Simulation summary

Formula & Functional & Remark & Result \\
\hline
GaSe (0001) (P6$_{3}$/mmc)/hexagonal CdS (11-20) junction & r²SCAN+rVV10 with HSE06 band edges & - & barrier height for holes going from GaSe to CdS 0.932 eV; barrier height for electrons going from CdS to GaSe 0.535 eV \\
Pnma SrTa2O6(100) on I-42d CuInS2(110), fit 2 & r²SCAN+rVV10 with HSE06 band edges & - & barrier height for holes going from SrTa$_{2}$O$_{6}$ to CuInS$_{2}$ -3.86 eV; barrier height for electrons going from CuInS$_{2}$ to SrTa$_{2}$O$_{6}$ -0.242 eV \\
cubic ZrOS (110)/cubic InP (110) junction & r²SCAN+rVV10 with HSE06 band edges & - & barrier height for holes going from ZrOS to InP -1.65 eV; barrier height for electrons going from InP to ZrOS 0.455 eV \\
orthorhombic RuP$_{2}$ (101)/cubic Ge (110) junction, coincidence cell 2 & r²SCAN+rVV10 with HSE06 band edges & - & barrier height for holes going from RuP$_{2}$ to Ge -0.440 eV; barrier height for electrons going from Ge to RuP$_{2}$ -0.0646 eV \\
hexagonal BN (0001)/orthorhombic MgB$_{4}$ (100) junction & r²SCAN+rVV10 with HSE06 band edges & - & barrier height for holes going from BN to MgB$_{4}$ -4.28 eV; barrier height for electrons going from MgB$_{4}$ to BN 0.560 eV \\
R3m GeTe(11-20) on P63/mmc MoTe2(0001) & r²SCAN+rVV10 with HSE06 band edges & - & barrier height for holes going from GeTe to MoTe$_{2}$ 0.463 eV; barrier height for electrons going from MoTe$_{2}$ to GeTe -0.0407 eV \\
P-3m1 AgScSe2(10-12) on R-3m LaCuO2(01-12) & r²SCAN+rVV10 with HSE06 band edges & - & barrier height for holes going from AgScSe$_{2}$ to LaCuO$_{2}$ 1.26 eV; barrier height for electrons going from LaCuO$_{2}$ to AgScSe$_{2}$ -1.20 eV \\
Immm Sr2PdO3(001) on I-42d CuGaSe2(110) & r²SCAN+rVV10 with HSE06 band edges & - & barrier height for holes going from Sr$_{2}$PdO$_{3}$ to CuGaSe$_{2}$ -0.280 eV; barrier height for electrons going from CuGaSe$_{2}$ to Sr$_{2}$PdO$_{3}$ 0.386 eV \\
orthorhombic SrHfO$_{3}$ (010)/cubic CoAl$_{2}$O$_{4}$ (100) junction & r²SCAN+rVV10 with HSE06 band edges & - & barrier height for holes going from SrHfO$_{3}$ to CoAl$_{2}$O$_{4}$ -0.928 eV; barrier height for electrons going from CoAl$_{2}$O$_{4}$ to SrHfO$_{3}$ -0.274 eV \\
orthorhombic Ag$_{3}$PSe$_{4}$ (010)/hexagonal Li$_{3}$As (10-10) junction & r²SCAN+rVV10 with HSE06 band edges & - & barrier height for holes going from Ag$_{3}$PSe$_{4}$ to Li$_{3}$As -1.02 eV; barrier height for electrons going from Li$_{3}$As to Ag$_{3}$PSe$_{4}$ -0.776 eV \\
orthorhombic SrZnO$_{2}$ (101)/monoclinic Y$_{2}$SiO$_{5}$ (10-1) junction & r²SCAN+rVV10 with HSE06 band edges & - & barrier height for holes going from SrZnO$_{2}$ to Y$_{2}$SiO$_{5}$ 0.875 eV; barrier height for electrons going from Y$_{2}$SiO$_{5}$ to SrZnO$_{2}$ -1.83 eV \\
trigonal MgBr$_{2}$ (0001)/cubic GaAs (110) junction, coincidence cell 3 & r²SCAN+rVV10 with HSE06 band edges & - & barrier height for holes going from MgBr$_{2}$ to GaAs -2.75 eV; barrier height for electrons going from GaAs to MgBr$_{2}$ 1.41 eV \\
cubic BaF$_{2}$ (110)/orthorhombic ScAlO$_{3}$ (001) junction & r²SCAN+rVV10 with HSE06 band edges & - & barrier height for holes going from BaF$_{2}$ to ScAlO$_{3}$ -3.42 eV; barrier height for electrons going from ScAlO$_{3}$ to BaF$_{2}$ -1.12 eV \\
cubic GaSb (110)/rhombohedral CaSnO$_{3}$ (01-12) junction & r²SCAN+rVV10 with HSE06 band edges & - & barrier height for holes going from GaSb to CaSnO$_{3}$ 3.58 eV; barrier height for electrons going from CaSnO$_{3}$ to GaSb -0.607 eV \\
cubic ZnS (100)/cubic LiCl (100) junction & r²SCAN+rVV10 with HSE06 band edges & - & barrier height for holes going from ZnS to LiCl 2.69 eV; barrier height for electrons going from LiCl to ZnS -1.80 eV \\
tetragonal Si$_{3}$Ge (112) [diamond structure (110)]/cubic Dy$_{2}$O$_{3}$ (110) junction & r²SCAN+rVV10 with HSE06 band edges & 4f levels left out & barrier height for holes going from Si$_{3}$Ge to Dy$_{2}$O$_{3}$ 3.56 eV; barrier height for electrons going from Dy$_{2}$O$_{3}$ to Si$_{3}$Ge -1.11 eV \\
Fm-3m CsF(100) on Pm-3m BaZrO3(100) & r²SCAN+rVV10 with HSE06 band edges & - & barrier height for holes going from CsF to BaZrO$_{3}$ -2.15 eV; barrier height for electrons going from BaZrO$_{3}$ to CsF 0.514 eV \\
cubic LaAlO$_{3}$ (110)/orthorhombic Si$_{2}$N$_{2}$O (110) junction & r²SCAN+rVV10 with HSE06 band edges & - & barrier height for holes going from LaAlO$_{3}$ to Si$_{2}$N$_{2}$O -0.758 eV; barrier height for electrons going from Si$_{2}$N$_{2}$O to LaAlO$_{3}$ -2.54 eV \\
rhombohedral Ba$_{3}$V$_{2}$O$_{8}$ (0001)/monoclinic Ta$_{2}$O$_{5}$ (100) junction & r²SCAN+rVV10 with HSE06 band edges & - & barrier height for holes going from Ba$_{3}$V$_{2}$O$_{8}$ to Ta$_{2}$O$_{5}$ 3.44 eV; barrier height for electrons going from Ta$_{2}$O$_{5}$ to Ba$_{3}$V$_{2}$O$_{8}$ 4.10 eV \\
tetragonal SrMoO$_{4}$ (001)/cubic Ca$_{2}$Ta$_{2}$O$_{7}$ (100) junction & r²SCAN+rVV10 with HSE06 band edges & - & barrier height for holes going from SrMoO$_{4}$ to Ca$_{2}$Ta$_{2}$O$_{7}$ -1.46 eV; barrier height for electrons going from Ca$_{2}$Ta$_{2}$O$_{7}$ to SrMoO$_{4}$ 0.00555 eV \\
orthorhombic LaAsTe (100)/rhombohedral InSe (0001) junction & r²SCAN+rVV10 with HSE06 band edges & - & barrier height for holes going from LaAsTe to InSe 1.26 eV; barrier height for electrons going from InSe to LaAsTe 0.589 eV \\
trigonal Pr$_{2}$O$_{3}$ (0001)/cubic AgBr (100) junction, coincidence cell 3 & r²SCAN+rVV10 with HSE06 band edges & 4f levels left out & barrier height for holes going from Pr$_{2}$O$_{3}$ to AgBr -0.891 eV; barrier height for electrons going from AgBr to Pr$_{2}$O$_{3}$ 2.36 eV \\
monoclinic ScNbO$_{4}$ (010)/monoclinic HfZrO$_{4}$ (001) [ferroelectric hafnia (100)] junction & r²SCAN+rVV10 with HSE06 band edges & - & barrier height for holes going from ScNbO$_{4}$ to HfZrO$_{4}$ 0.0834 eV; barrier height for electrons going from HfZrO$_{4}$ to ScNbO$_{4}$ -0.500 eV \\
P21/c La2SiO5(100) on Fm-3m NaH(100) & r²SCAN+rVV10 with HSE06 band edges & - & barrier height for holes going from La$_{2}$SiO$_{5}$ to NaH -1.78 eV; barrier height for electrons going from NaH to La$_{2}$SiO$_{5}$ -0.437 eV \\